Computed values

crystal & case & functional & remark & Hf 4f7/2 binding energy (referenced to the vacuum level of the adsorbate-free surface, calibrated to one measured line) [eV] \\
\hline
pristine monoclinic HfO₂(001) & surface Hf atom (bonded to 6 O; 0.8 Å below the adsorbate-free surface's top heavy atom) beside intact adsorbed HCOOH, θ = 0.95 nm⁻² & r²SCAN ΔSCF on r²SCAN+rVV10 geometries & its lab check passed, but had no case like this; the surface is metastable, as it has a lower form; its calibration, in a metal, may not carry over; at best metastable, as a reacted form is lower; a bond of the surface opens; less sure for a transition metal in a compound & 22.29 \\